First-principles data

At the PBEsol ΔSCF on r2SCAN geometries level, a N–O defect pair (NS–OS) in molybdenite (MoS₂) (P6₃/mmc) (2H polytype, at the measured lattice, charge -1, atom: Mo with 1 N at 2.02 Å, 1 O at 2.08 Å and 4 S at 2.41 to 2.42 Å, 2.0 Å from the defect) (remark: such values missed their lab check, which had only other elements) shows a core-level Mo 3d binding-energy shift (relative to the perfect crystal) of -0.20 eV.